Simulation summary

PBEsol predicts that Sr_K in CrKNa2O4 (#121) (1 in 4) has a ΔE_sub of -1.49 eV.
SOGGA predicts that In_Hg in AsBrHg3S4 (#186) (1 in 12) (remark: doubtful: it includes the strain energy of another functional's geometry) has a ΔE_sub of 0.01 eV.